First-principles data

Formula & Space group & Theory & Result \\
\hline
Ni₃AuP₈ & R3̄, rhombohedral & r2SCAN & stiffness matrix element C11 270 GPa; stiffness matrix element C12 69.2 GPa; stiffness matrix element C13 96.9 GPa; stiffness matrix element C33 256 GPa; stiffness matrix element C44 125 GPa; stiffness matrix element C14 32.6 GPa \\
Sc2FeSi2 & Immm & r2SCAN & magnetization M 0.0 μ_B/atom \\